Calculated properties

| formula | space group | system | functional | remark | calculated minimum direct band gap [eV] | experiment |
|---|---|---|---|---|---|---|
| Rb4OBr2 | I4/mmm | - | HSE06 | - | 1.737 | - |
| Te | P212121 | - | HSE06 | - | 1.162 | Te (P3121): band gap = 0.34 eV (crystalline Te) |
| CuIn2PSe2(1 0 0) surface | I-4m2 | 8.2 Å film | HSE06 | - | 0.909 | - |
| NaLiTe | Pnma | - | LDA | - | 2.175 | - |
| LaYS3 | P21/m | - | TASK | - | 1.884 | - |
| YBiO4(0 1 0) surface | C2/c | 16.6 Å film | HSE06 | - | 2.612 | - |
| D4 AgSbTe2(1 1 0) surface | - | 12.0 Å film | HSE06 | - | 1.140 | - |
| InHBr | C2/m | (001) surface, 13.4 Å film | HSE06 | - | 3.049 | - |
| YAgOSe(11-20) surface | R-3m | 5.9 Å film | HSE06 | doubtful: the cells may differ in a second way, such as a distortion that only some of them made, so their differences needn't come from the stated change | 2.328 | - |
| ScIn3GaN5 | Imm2 | (100) surface, 3.4 Å film | PBEsol | doubtful: the cells may differ in a second way, such as a distortion that only some of them made, so their differences needn't come from the stated change | 1.161 | - |
| Cs2KIrF6(1 1 0) surface | Fm-3m | 9.6 Å film | HSE06 | - | 3.477 | - |
| β-UCdO4(0 1 0) surface | - | 10.6 Å film | HSE06 | - | 3.809 | - |
| MgBe2S3 | Cc | - | HLE17 | - | 4.739 | - |
| TaVMo2O11 | R3m | - | vdW-DF-C09 | - | 1.323 | - |
| AgCrO3F | C2/m | nanosheet, 2 layers | HSEsol | - | 3.296 | - |
| BaScAgS2Se(1 1 0) surface | Cmcm | 11.5 Å film | HISS | - | 2.910 | - |